crystal, system, functional, remark, "ΔE_a vs Nb self-diffusion, vacancy hop (barrier difference − binding) [eV]"
substitutional Li on the Nb site in amorphous Ni₆₀Nb₄₀, site average, RPBE on r2SCAN geometries, the same calculation in r2SCAN missed its lab check; a learned potential made the glass; only 2 sites gave a value; sites were chosen for an easy hop of the host's atom, -0.51
Ge on Nb's site in amorphous NbN, mean over sites, r2SCAN meta-GGA, not checked against measurements; a learned potential made the glass; some hops differ from the host atom's; other atoms move most in some hops; some hops don't start from their lowest state; sites were chosen for an easy hop of the host's atom, -0.47